Crystal & Space group & Case & Method & Remark & Result \\
\hline
Sc$_4$Rh$_2$PtGa & R$\bar{3}$m, no. 166 & Al-for-Ga substitution, 1 of 4 replaced & SG4 & - & density of states within about 0.4 eV of the Fermi level 0.578 states/eV per atom \\
Mn$_2$PtPd & Pmmm, no. 47 & (110)-oriented surface, 8.9 Å thick film & BLYP & not the ground state & net magnetic moment 2.2 μB per atom \\